First-principles data

When a Σ5 twist grain boundary on the (100) plane of nickel decorated with boron is calculated with PBE, the grain boundary segregation energy is -1.73 eV per solute, the GB embrittlement potency is -0.905 eV per solute and the ΔE_seg of the most weakly bound solute is -1.73 eV.